r2SCAN on HSE06 geometries run on α-Al₂O₃, zirconium–chlorine defect pair (Zr_Al–Cl_O), charge 0, spin 1, about C1 symmetry, nucleus: O with 3 Al at 1.79 to 1.90 Å and 1 Zr at 2.11 Å, 2.11 Å from the atom with the most spin (remark: the ground state is unsure) finished: oxygen-17 quadrupole coupling constant (QCC) = 2.24 MHz, spin-up minus spin-down electron count in the atom's Voronoi cell = 0.090 electrons
r2SCAN on HSE06 geometries run on o-HfO₂ [Pca2₁], hydrogen–titanium defect pair (Hᵢ–Ti_Hf), charge -3, spin 1, about C1 symmetry, nucleus: O with 3 Hf at 2.04 to 2.32 Å, 1 H at 2.15 Å and 1 Ti at 2.25 Å, 2.25 Å from the atom with the most spin (remark: the electron may be partly the host's own) finished: oxygen-17 quadrupole coupling constant (QCC) = 0.53 MHz, spin-up minus spin-down electron count in the atom's Voronoi cell = 0.028 electrons